Simulation summary

Compound; Space group; Case; experiment; Functional; Remark; Electron effective mass m* [m₀]
In₄TeSe₂S; Cm, No. 8; -; -; revPBE; -; 0.59
InP; -; uniaxially strained by +2% along [111]; unstrained InP (zincblende, F-43m): electron mass = 0.077 m_e (300 K); DFT-PBEsol; -; 0.04
Li₂RhScO₄; P-3m1, No. 164; -; -; SCAN; doubtful: the cell isn't fully relaxed; 0.98
SbNbC₂; P6₃mc, No. 186; at 1 gigapascals; -; r²SCAN+D3(BJ); -; 0.37
scheelite LaNbO₄; -; -; -; DFT-PBEsol; -; 3.23
TiSi₃C₄; P3m1, No. 156; uniaxially strained by -1.5% along [11-20]; -; DFT (LDA); -; 0.44
Mo2S3Se; P3m1; +3% biaxial strain in the (0001) plane; -; PBE+D3(BJ); doubtful: the gap is so narrow that the bands may be inverted; 0.58
hexagonal La2O3; P-3m1; +1.5% biaxial strain in the (10-10) plane; -; DFT-PBEsol; doubtful; 1.33
GeInSb₃S₇; P3m1, No. 156; -; -; rVV10; -; 0.23
KO₃Cl; Pnma, No. 62; shear strain of +4.5% between the [001] and [100] directions; -; DFT-PBE; doubtful; 4.42
SnSiC₂; P3m1, No. 156; -; -; PBE+D3(BJ); -; 0.33
W₄S₇Se; Cm, No. 8; -; -; GFN1-xTB (tight binding); doubtful; 0.63
LaLuTa₂O₈; P2, No. 3; in the unit cell of YLuTa₂O₈; -; DFT-PBEsol; -; 1.71
Cs₂AgTaS₄; Fddd, No. 70; -; -; DFT-PBEsol; doubtful; 1.09
Mg₃CdO₄; Pm-3m, No. 221; -; -; DFT-PBEsol; -; 0.25
Ag2PbO2; C2/c; -1.5% biaxial strain in the (001) plane; -; DFT-PBE; -; 0.54
CrMoO₆; -; sheet, -0.5% in-plane biaxial strain; -; rSCAN; -; 1.03
Ga₃AlN₄; P3m1, No. 156; -; -; DFT-PBEsol; -; 0.20
Sn7ZnO8; Cm; +2% uniaxial strain along [100]; -; rev-vdW-DF2; -; 0.48
GaAl2N3; P3m1; +4.5% shear strain between [11-20] and [1-100]; -; DFT (r2SCAN); -; 0.26
AgAlCl₄; P-42c, No. 112; -; -; PBE+D3; -; 0.45
InGa₃Al₂N₆; Cm, No. 8; -; -; DFT-PBE; -; 0.19
Rb4SnO4; P-1; +1% uniaxial strain along [100]; -; DFT-PBE; -; 0.40
Sr2ZrTiO6; P4/mbm; -; -; DFT-PBEsol; -; 0.65